DFT results

We ran r2SCAN+rVV10 on C8H12N2NiO4S2 (space group No. 4) and found that its 2p orbital population per C atom (occupied states) is 2.6, its occupied C 2p band center relative to the valence band maximum is -6.36 eV, its 2p orbital population per O atom (occupied states) is 4.7, its occupied O 2p band center relative to the valence band maximum is -4.25 eV, its 3p orbital population per S atom (occupied states) is 4.0 and its occupied S 3p band center relative to the valence band maximum is -2.89 eV. When Rb3Ag2Br7 (space group No. 139) is calculated with r2SCAN+rVV10, the 4p orbital population per Rb atom (occupied states) is 6.0, the rubidium 4p band centre (filled states only, Fermi level at zero) is -9.90 eV, the 4d orbital population per Ag atom (occupied states) is 9.6, the silver 4d band centre (filled states only, Fermi level at zero) is -3.80 eV, the 4p orbital population per Br atom (occupied states) is 5.6 and the bromine 4p band centre (filled states only, Fermi level at zero) is -1.96 eV. We ran r2SCAN meta-GGA on La2Rh4AuSn3 (space group P-4m2) and found that its 5d orbital population per La atom (occupied states) is 2.0, its lanthanum 5d band centre (filled states only, Fermi level at zero) is -2.48 eV, its 4f orbital population per La atom (occupied states) is 0.2, its lanthanum 4f band centre (filled states only, Fermi level at zero) is -1.68 eV, its 4d orbital population per Rh atom (occupied states) is 8.5 and its rhodium 4d band centre (filled states only, Fermi level at zero) is -2.27 eV. We ran r2SCAN meta-GGA on Hf2Zr2N3 (space group No. 12) and found that its 5d orbital population per Hf atom (occupied states) is 2.6, its hafnium 5d band centre (filled states only, Fermi level at zero) is -3.25 eV, its 4d orbital population per Zr atom (occupied states) is 2.6, its zirconium 4d band centre (filled states only, Fermi level at zero) is -3.52 eV, its 2p orbital population per N atom (occupied states) is 4.1 and its nitrogen 2p band centre (filled states only, Fermi level at zero) is -5.50 eV. When ZrFePt6 (space group No. 123) is calculated with r2SCAN meta-GGA, the 4d orbital population per Zr atom (occupied states) is 2.9, the zirconium 4d band centre (filled states only, Fermi level at zero) is -3.78 eV, the 3d orbital population per Fe atom (occupied states) is 6.3, the iron 3d band centre (filled states only, Fermi level at zero) is -4.36 eV, the 5d orbital population per Pt atom (occupied states) is 9.0 and the platinum 5d band centre (filled states only, Fermi level at zero) is -3.62 eV. When Co2ZrGe4O12 (space group No. 125) is calculated with r2SCAN+U, the 4p orbital population per Ge atom (occupied states) is 0.9, the occupied Ge 4p band center relative to the valence band maximum is -5.15 eV, the 2p orbital population per O atom (occupied states) is 5.0 and the occupied O 2p band center relative to the valence band maximum is -3.43 eV. When Li3Tl3PtO8 (space group No. 166) is calculated with r2SCAN meta-GGA, the 2p orbital population per O atom (occupied states) is 5.0 and the occupied O 2p band center relative to the valence band maximum is -2.72 eV. When MgPdPt3 (space group No. 11) is calculated with r2SCAN meta-GGA, the 4d orbital population per Pd atom (occupied states) is 9.4, the palladium 4d band centre (filled states only, Fermi level at zero) is -2.74 eV, the 5d orbital population per Pt atom (occupied states) is 9.1 and the platinum 5d band centre (filled states only, Fermi level at zero) is -3.21 eV. We ran r2SCAN+rVV10 on Fr2PtSe2 (space group No. 71) and found that its 5d orbital population per Pt atom (occupied states) is 8.8, its occupied Pt 5d band center relative to the valence band maximum is -2.67 eV, its 4p orbital population per Se atom (occupied states) is 4.8 and its occupied Se 4p band center relative to the valence band maximum is -2.78 eV. We ran r2SCAN meta-GGA on Li4BiCuO6 (space group No. 5) and found that its 2p orbital population per O atom (occupied states) is 5.1 and its occupied O 2p band center relative to the valence band maximum is -2.22 eV. We ran r2SCAN meta-GGA on ZrFe6Ge4 (space group No. 166) and found that its 4p orbital population per Ge atom (occupied states) is 3.2 and its germanium 4p band centre (filled states only, Fermi level at zero) is -4.26 eV. We ran r2SCAN meta-GGA on Y2Sc3Pd4Si6 (space group Immm) and found that its 4d orbital population per Y atom (occupied states) is 2.3, its yttrium 4d band centre (filled states only, Fermi level at zero) is -2.93 eV, its 3d orbital population per Sc atom (occupied states) is 1.8, its scandium 3d band centre (filled states only, Fermi level at zero) is -2.02 eV, its 4d orbital population per Pd atom (occupied states) is 9.2 and its palladium 4d band centre (filled states only, Fermi level at zero) is -3.83 eV. We ran r2SCAN+rVV10 on Ti2At3Cl3 (space group No. 189) and found that its 3d orbital population per Ti atom (occupied states) is 2.6, its occupied Ti 3d band center relative to the valence band maximum is -2.78 eV, its 6p orbital population per At atom (occupied states) is 5.2, its occupied At 6p band center relative to the valence band maximum is -2.53 eV, its 3p orbital population per Cl atom (occupied states) is 5.4 and its occupied Cl 3p band center relative to the valence band maximum is -4.54 eV. When Tl2TeOF4 (space group No. 63) is calculated with r2SCAN+rVV10, the 6s orbital population per Tl atom (occupied states) is 1.9, the occupied Tl 6s band center relative to the valence band maximum is -2.20 eV, the 6p orbital population per Tl atom (occupied states) is 0.5, the occupied Tl 6p band center relative to the valence band maximum is -3.22 eV, the 5s orbital population per Te atom (occupied states) is 1.4 and the occupied Te 5s band center relative to the valence band maximum is -7.80 eV. When K2MnHf2Se6 (space group No. 12) is calculated with r2SCAN+rVV10, the 3p orbital population per K atom (occupied states) is 6.0, the occupied K 3p band center relative to the valence band maximum is -13.97 eV, the 3d orbital population per Mn atom (occupied states) is 5.3, the occupied Mn 3d band center relative to the valence band maximum is -2.72 eV, the 5d orbital population per Hf atom (occupied states) is 2.6 and the 4p orbital population per Se atom (occupied states) is 4.8. We ran r2SCAN+rVV10 on tungsten dioxydichloride (space group No. 26) and found that its 5d orbital population per W atom (occupied states) is 3.2, its occupied W 5d band center relative to the valence band maximum is -3.97 eV, its 2p orbital population per O atom (occupied states) is 4.7, its occupied O 2p band center relative to the valence band maximum is -3.16 eV, its 3p orbital population per Cl atom (occupied states) is 5.3 and its occupied Cl 3p band center relative to the valence band maximum is -1.08 eV. We ran r2SCAN meta-GGA on Pd4Au3Sb2 (space group No. 12) and found that its 4d orbital population per Pd atom (occupied states) is 9.4, its palladium 4d band centre (filled states only, Fermi level at zero) is -2.93 eV, its 5d orbital population per Au atom (occupied states) is 9.7, its gold 5d band centre (filled states only, Fermi level at zero) is -4.47 eV, its 5s orbital population per Sb atom (occupied states) is 1.7 and its antimony 5s band centre (filled states only, Fermi level at zero) is -9.83 eV. When Fe3RuIr12 (space group No. 123) is calculated with r2SCAN meta-GGA, the 3d orbital population per Fe atom (occupied states) is 6.5, the iron 3d band centre (filled states only, Fermi level at zero) is -3.57 eV, the 4d orbital population per Ru atom (occupied states) is 7.2, the ruthenium 4d band centre (filled states only, Fermi level at zero) is -3.55 eV, the 5d orbital population per Ir atom (occupied states) is 7.9 and the iridium 5d band centre (filled states only, Fermi level at zero) is -3.60 eV. When Cs2AgBr3 (space group No. 62) is calculated with r2SCAN+rVV10, the 5p orbital population per Cs atom (occupied states) is 6.0, the occupied Cs 5p band center relative to the valence band maximum is -6.99 eV, the 4d orbital population per Ag atom (occupied states) is 9.9, the occupied Ag 4d band center relative to the valence band maximum is -1.95 eV, the 4p orbital population per Br atom (occupied states) is 5.7 and the occupied Br 4p band center relative to the valence band maximum is -1.45 eV. When V2SiO4 (space group No. 227) is calculated with r2SCAN+U, the 3d orbital population per V atom (occupied states) is 3.5, the occupied V 3d band center relative to the valence band maximum is -1.65 eV, the 3p orbital population per Si atom (occupied states) is 0.9, the occupied Si 3p band center relative to the valence band maximum is -7.70 eV, the 2p orbital population per O atom (occupied states) is 5.1 and the occupied O 2p band center relative to the valence band maximum is -6.05 eV. When BaSr2SbN (space group No. 123) is calculated with r2SCAN+rVV10, the 2p orbital population per N atom (occupied states) is 4.9 and the nitrogen 2p band centre (filled states only, Fermi level at zero) is -1.48 eV. When LaCoZnGa2 (space group No. 123) is calculated with r2SCAN meta-GGA, the 3d orbital population per Zn atom (occupied states) is 9.9, the zinc 3d band centre (filled states only, Fermi level at zero) is -7.41 eV, the 4s orbital population per Ga atom (occupied states) is 1.2, the gallium 4s band centre (filled states only, Fermi level at zero) is -6.52 eV, the 4p orbital population per Ga atom (occupied states) is 2.2 and the gallium 4p band centre (filled states only, Fermi level at zero) is -2.93 eV. We ran r2SCAN meta-GGA on MgPdAl (space group Pnma) and found that its 4d orbital population per Pd atom (occupied states) is 9.5, its palladium 4d band centre (filled states only, Fermi level at zero) is -3.81 eV, its 3p orbital population per Al atom (occupied states) is 2.6 and its aluminum 3p band centre (filled states only, Fermi level at zero) is -3.22 eV. We ran r2SCAN meta-GGA on NiAuSn2 (space group No. 164) and found that its 3d orbital population per Ni atom (occupied states) is 8.9, its nickel 3d band centre (filled states only, Fermi level at zero) is -1.99 eV, its 5d orbital population per Au atom (occupied states) is 9.6, its gold 5d band centre (filled states only, Fermi level at zero) is -5.26 eV, its 5s orbital population per Sn atom (occupied states) is 1.6 and its tin 5s band centre (filled states only, Fermi level at zero) is -7.51 eV.